Calculated properties

orthorhombic HfTiN in Cmmm by PBE -> lattice constant a 7.036 Å, length of lattice vector b 7.544 Å, c-axis length 3.152 Å, crystal density 9.543 g/cc, average distance from each atom to its closest neighbor 2.140 Å, minimum interatomic distance 2.108 Å
Ru2CoNiAl4 in R-3m by PBEsol -> lattice constant a 4.117 Å, c-axis length 20.15 Å
marcasite iron ditelluride, S substitutional on Te, 1 of 16 replaced by PBE -> lattice constant a 5.219 Å, length of lattice vector b 6.213 Å, c-axis length 3.862 Å, ⟨d⟩ from the doped site to its 3 NNs 2.410 Å, change in cell volume per atom -2.139 %
monoclinic ordered SnS0.75Se0.5Te0.75 in Pm, Br substitutional on Se (site 1 of 2), 1 of 4 replaced by PBE+D3(BJ) -> lattice constant a 6.726 Å, length of lattice vector b 3.900 Å, c-axis length 12.34 Å, ⟨d⟩ from the doped site to its 3 NNs 2.943 Å, change in cell volume per atom 1.724 %